Calculated properties

r2SCAN+SOC gives C7 Hf8 N1 Zr2 in P1, no. 1 (closely spaced dopants) a N(E) within ~0.4 eV of E_F of 0.288 states/eV per atom. DFT (PBEsol) predicts that neutral antisite Si on the Ni sublattice in Ni1 Rh4 Si2 in R-3m, no. 166 (periodic cell with 28 atoms) has a N(E) within ~0.4 eV of E_F of 0.618 states/eV per atom. optB88-vdW gives a neutral Au-site vacancy (next to 4 Au and 8 Pd) in Al1 Au3 Pd4 in I4/mmm, no. 139 (periodic cell with 32 atoms) a N(E) within ~0.4 eV of E_F of 0.409 states/eV per atom. WC gives a Cd-on-Ag substitution in Ag1 Al7 in Fm-3m, no. 225 (substitution level 1/4) (remark: doubtful) a N(E) within ~0.4 eV of E_F of 0.346 states/eV per atom. BEEF-vdW predicts that a Co-on-Ni substitution in B2 Ni1 Ti2 in P4/mbm, no. 127 (substitution level 1/8) has a N(E) within ~0.4 eV of E_F of 0.619 states/eV per atom. HSE06 hybrid DFT gives Sc4CN in P2/m a N(E) within ~0.4 eV of E_F of 0.507 states/eV per atom. r2SCAN meta-GGA gives a Zn-on-Ge substitution in tungsten digermanide in I4/mmm, no. 139 (substitution level 1/18) a N(E) within ~0.4 eV of E_F of 0.270 states/eV per atom. r2SCAN+D3(BJ)-ATM predicts that a Li-on-Mg substitution in Al1 Au4 Mg1 Sc2 in R-3m, no. 166 (substitution level 1/4) has a N(E) within ~0.4 eV of E_F of 0.430 states/eV per atom. r2SCAN+rVV10 predicts that a neutral Pt vacancy (site 2 of 2) in RuPt4NiGe4 in Amm2 (30-atom cell) has a N(E) within ~0.4 eV of E_F of 0.448 states/eV per atom. r2SCAN+SOC predicts that Pd12In3Sb in P4/mmm has a N(E) within ~0.4 eV of E_F of 0.588 states/eV per atom. r2SCAN meta-GGA predicts that a Tl-on-In substitution (site 1 of 2) in In1 Sb1 Sn1 in R3m, no. 160 (substitution level 1/8) has a N(E) within ~0.4 eV of E_F of 0.386 states/eV per atom. BLYP predicts that a Sn-on-Ga substitution (next to 8 Ga and 4 Hf) in Ga6 Hf1 Zr1 in P4/mmm, no. 123 (substitution level 1/24) has a N(E) within ~0.4 eV of E_F of 0.441 states/eV per atom. rMS-RPBEl gives SnGeTe3 in P-31m a N(E) within ~0.4 eV of E_F of 0.332 states/eV per atom. HSE06 hybrid DFT predicts that Ag8 Sc1 in I4/mmm, no. 139 has a N(E) within ~0.4 eV of E_F of 0.393 states/eV per atom. optB88-vdW gives neutral antisite In on the Ti sublattice in In1 Ir2 Ti2 in P4/mbm, no. 127 (periodic cell with 30 atoms) a N(E) within ~0.4 eV of E_F of 0.626 states/eV per atom. r2SCAN meta-GGA gives a Nb-on-Ta substitution in Mn1 Ta3 in Pm-3n, no. 223 (substitution level 1/24) a N(E) within ~0.4 eV of E_F of 1.004 states/eV per atom.